Calculated properties

According to HSE06 on r2SCAN geometries, a Ga atom (bonded to 4 O; 2.30 Å from the defect) at interstitial H (charge -1; as a hydroxyl; nearest metals Ga at 2.3 Å, Zn at 2.5 Å, Ga at 2.7 Å, Ga at 2.8 Å and Zn at 3.0 Å) in amorphous InGaZnO4 of low density (4.75 g/cm³) (remark: such values missed their lab check; a learned potential made the glass; it may ionize in a larger cell; metals trap two of the electrons, and in HSE06 such forms are almost never as stable as charge +1; includes a lasting rearrangement of the glass) has a quadrupole coupling C_Q of ⁷¹Ga of -14.6 MHz.